Calculated properties

| Formula | Case | Theory | Remark | Result |
|---|---|---|---|---|
| aqueous-phase H2O2/HCl oxidation of the Si–Si bond in a SiHF2-SiH3 cluster representing silicon | microsolvated by 3 additional waters, 1 M etchant with its components preassociated, oxidation via a stepwise route | PBE0-D3(BJ)/SMD//B3LYP-D4 | this method missed its lab check; the change with temperature is unreliable | log10 k (Eyring, per bond, k in s⁻¹, 80 °C, 1 M preassociated etchant) 1.3 |
| H2O2-induced Si–C bond oxidation in aqueous medium for a cluster mimicking low-k SiOC:H (Si(OH)2F-CH3) | stepwise oxidation mechanism, 3 additional explicit waters, etchant concentration 1 mol/L | DLPNO-CCSD(T)/CBS//B3LYP-D4 plus ωB97M-V/SMD solvation | this method missed its lab check; the change with temperature is unreliable | log10 k (Eyring, per bond, k in s⁻¹, 80 °C, 1 M etchant) -12.2 |
| aqueous cleavage of the Sn-O bond of Sn(CH3)(OH)2-OSn(OH)2CH3 (a cluster model of a tin-oxo resist) by Cl⁻ | extra explicit waters: 3, etchant: 1 M, path: new group binds to the metal first | LC-ωPBE-D3(BJ)/SMD//B3LYP-D4 | this method missed its lab check; the change with temperature is unreliable; the metal has fewer neighbors than in many solids, so may react far more easily than its film; the metal may hold too few waters; ωB97M-V's barriers on metals are below measured ones; forms with a further bridge, which can be much lower, were left out | log10 k (Eyring, per bond, k in s⁻¹, 80 °C, 1 M etchant) 9.1 |
| the aqueous cleavage of the Si-O bond of Si(OH)3-OH by F⁻ | 1 further explicit water, etchant at 1 mol/L, associative path | DLPNO-CCSD(T)/CBS//B3LYP-D4 plus ωB97M-V/SMD solvation | this method missed its lab check; the change with temperature is unreliable; with so few waters the barrier may be far off | log10 k (Eyring, per bond, k in s⁻¹, 80 °C, 1 M etchant) 4.4 |